Calculated properties

With r2SCAN+rVV10, we obtain for MoCl5 adsorbed on a free monolayer of MoS2 (coverage 0.72 per nm², intact) a shortest adsorbate-surface Cl(ads)···S(surf) contact (non-bonded) of 3.48 angstrom and a largest Mo-Cl bond length change upon adsorption of 0.014 angstrom.